Calculations on CsRb2KH4 (P4/mmm, #123) (under biaxial strain of -4.5% in the (001) plane, other dimensions fixed) with DD-RSH-CAM yield a calculated band gap of 4.78 eV.
Calculations on GaAlSe3 (R3c) (on the lattice of GaAlS3) with HSE06 yield a calculated band gap of 1.72 eV.
With DD-RSH-CAM, we obtain for InGaB2N4 (Amm2, #38) (uniaxial strain ∥ [010]: +2.4%) a calculated band gap of 3.46 eV.
Calculations on MgZrZn (P4/nmm) (+3.6% biaxial strain in the (001) plane) with PBEsol yield a calculated band gap of 0.00 eV.
Calculations on Sr2Mg2SiGe (P4mm, #99) (-2.25% axial strain along [110] at fixed cross-section) with optB88-vdW yield a calculated band gap of 0.00 eV.
With GW (G₀W₀@PBEsol), we obtain for delafossite InCuO2 (R-3m) a calculated band gap of 1.44 eV.
With PBEsol, we obtain for GaSb (-1.2% biaxial strain parallel to (111)) (remark: doubtful: the gap is so narrow that the bands may be crossed or inverted) a calculated band gap of 0.11 eV. Measurements on unstrained GaSb (zincblende, F-43m) find a band gap of 0.73 eV (300 K).
Calculations on PbCdSn2Se4 (C2/m, #12) (under biaxial strain of +3% in the (010) plane, other dimensions fixed) with vdW-DF-cx yield a calculated band gap of 0.56 eV.
With r2SCAN0, we obtain for InAl3P2Sb2 (R3m, #160) (+0.5% biaxial strain parallel to (0001)) a calculated band gap of 2.07 eV.
Calculations on K2TaBiO6 (Fm-3m, #225) with HSE06 yield a calculated band gap of 2.09 eV.
With PBEsol+DMFT, we obtain for Ir2Co5NiGe4 (Fmm2) a calculated band gap of 0.00 eV.
With GW (G₀W₀@r2SCAN), we obtain for Li2ClI (I-42d, #122) (+3% biaxial strain parallel to (001)) a calculated band gap of 6.91 eV.